Calculated properties

With DFT-r2SCAN, we obtain for the (110) surface of AlSbO4 (I41md) (ending in 2 O over AlSb) a tensile surface stress τ averaged over in-plane directions of 2.0 N/m. With DFT-r2SCAN, we obtain for the (001) surface of CoRhAs (Pnma) (ending in Rh over As) a tensile surface stress τ averaged over in-plane directions of 1.5 N/m. With DFT-r2SCAN, we obtain for Li3PrBi2 (01-11) (P-3m1, no. 164) (terminated by a half layer of Li, with Li and Bi beneath) a tensile surface stress τ averaged over in-plane directions of 0.4 N/m. With DFT-r2SCAN, we obtain for CaPdBN (101) (P4/nmm, no. 129) (Ca-terminated, with Pd beneath) a tensile surface stress τ averaged over in-plane directions of 1.3 N/m. With DFT-r2SCAN, we obtain for the (131) surface of Sc5TiN6 (C2/m) (ending in Sc5TiN6 over Sc5TiN6) a tensile surface stress τ averaged over in-plane directions of 3.1 N/m. With DFT-r2SCAN, we obtain for TaNb2B4 (001) (Immm, no. 71) (Nb-terminated, with B beneath) a tensile surface stress τ averaged over in-plane directions of 4.7 N/m. Calculations on the (010) surface of V2C (Pbcn) (ending in V2C over V2C) with DFT-r2SCAN yield a tensile surface stress τ averaged over in-plane directions of -0.7 N/m. Calculations on C14 TaCo2 (10-10) (Ta2Co-terminated, with 2 Co beneath) with DFT-r2SCAN yield a tensile surface stress τ averaged over in-plane directions of 2.3 N/m. With DFT-r2SCAN, we obtain for Sc2CrC3 (100) (Pbam, no. 55) (terminated by Sc (out of ScC), with Cr, C, C (out of ScC), C, 2 Sc, C and ScC beneath) a tensile surface stress τ averaged over in-plane directions of 1.0 N/m. With DFT-r2SCAN, we obtain for a (001)-oriented surface of NiBi (nickel bismuthide) (Cmcm, no. 63) (NiBi-terminated, with NiBi beneath) a tensile surface stress τ averaged over in-plane directions of 1.7 N/m. Calculations on Ag2SnTe2Se (100) (Cmc2_1, no. 36) (Te-terminated, with Ag beneath) with r²SCAN+rVV10 yield a tensile surface stress τ averaged over in-plane directions of 0.1 N/m. With DFT-r2SCAN, we obtain for Co4Ir5 (011) (Immm, no. 71) (CoIr2-terminated, with Co2Ir beneath) a tensile surface stress τ averaged over in-plane directions of 3.2 N/m. Calculations on Cu3Ti-type Cu3Sn (100) (Cu3Sn-terminated, with Cu3Sn beneath) with DFT-r2SCAN yield a tensile surface stress τ averaged over in-plane directions of 3.4 N/m. Calculations on Zr3TiN4 (0001) (R-3m, no. 166) (terminated by a half layer of Ti, with N beneath) with DFT-r2SCAN yield a tensile surface stress τ averaged over in-plane directions of -2.7 N/m. Calculations on a (110)-oriented surface of Ni (nickel) (Fm-3m, no. 225) (Ni-terminated, with Ni beneath) with DFT-r2SCAN yield a tensile surface stress τ averaged over in-plane directions of 1.7 N/m. Calculations on the (011) surface of La3Pd4Zn4 (Immm) (ending in LaZn over Pd) with DFT-r2SCAN yield a tensile surface stress τ averaged over in-plane directions of 1.6 N/m.